When an interstitial H atom neighboring a N atom occupying an O lattice site (H_{i}–N_{O}) in corundum (aluminum(III) oxide) (charge +1, spin 1/2, about C1 symmetry, nucleus: Al with 5 O at 1.83 to 1.94 Å, 1 N at 1.93 Å and 1 H at 2.06 Å, 1.93 Å from the atom with the most spin) is calculated with HSE06, the ²⁷Al nuclear quadrupole coupling constant (NQCC) is -4.00 MHz, the nuclear quadrupole coupling asymmetry η is 0.34, the net unpaired spin inside the atomic Voronoi polyhedron is 0.000 electrons, the Ns↑ − Ns↓ in the atom's PAW sphere is -0.002 electrons, the integrated p spin density inside the atomic PAW sphere is -0.001 electrons and the d-orbital spin population in the atom's PAW sphere is 0.001 electrons.